First-principles data

## MgNbFeAl [F-43m]
LDA results
calculated smallest direct gap: 1.148 eV